ZnBeS₂ (P4₁2₁2) by r²SCAN+rVV10 => magnetic moment 0.00 Bohr magnetons per atom
NaPbIrI₆ (P312) by r2SCAN => volume per atom 41.6 Å3/atom
BeSiAs₂ (Pna2₁) by DD-RSH-CAM with spin-orbit coupling => calculated electronic band gap 1.45 eV
KScO₂ (R3̄m) by HSE06 => magnetic moment 0.00 Bohr magnetons per atom
Be₂GaAlSbAsTe₂ (P2₁) by r²SCAN+rVV10 => G-modulus 40 GPa, elastic modulus 99 GPa
Ir₄B₃ (Immm) by r2SCAN => volume per atom 11.7 Å3/atom
Sc₄Mg₁₁Si (P2₁/m) by r2SCAN => crystal density 2.15 g cm⁻³, cohesive energy 2.56 eV per atom, total density of states (TDOS) at E_F 0.487 per eV per atom
Ba₂CuMgO₂SeF (P4/nmm) by HSE06+D3 => calculated electronic band gap 2.73 eV
CrVO5 (P21/m) by r²SCAN+U+rVV10 => magnetic moment 0.00 Bohr magnetons per atom
AlTiN2 (P4/mmm) by r2SCAN => volume per atom 9.0 Å3/atom
CuHg2Be2InTe6 (C2) by r²SCAN+rVV10 => calculated electronic band gap 1.00 eV
Cu16SiB16S31 (P2) by r2SCAN => crystal density 4.06 g cm⁻³, energy above the lowest-energy combination of other phases 51 meV per atom, cohesive energy 4.43 eV per atom